ZrIrCuIn in F-43m; optB88-vdW; mean density of states in a window of roughly ±0.2 eV centred on EF 0.731 states/eV per atom; average Fermi velocity 3.625 10⁵ m/s